Computed values

| Formula | Symmetry | Theory | Remark | Energy of mixing from ZrCo5 and ZrFe5 in the F-43m structure [meV/atom] |
|---|---|---|---|---|
| orthorhombic ZrFe₃Co₂ | Imm2 | r2SCAN | doubtful: the cell and its end members may not have kept one structure | -42.00 |